{"formula": "4H-silicon carbide", "case": "(Ti(Si)–O(i)) defect complex, 4H, Si(k) site, q = +1, S = 1/2, approx. Cs symmetry", "xc": "PBEsol on HSE06 geometries", "sum of C atomic spin populations [electrons]": 0.72, "sum of O atomic spin populations [electrons]": 0.06, "sum of Si atomic spin populations [electrons]": 0.09, "sum of Ti atomic spin populations [electrons]": 0.14}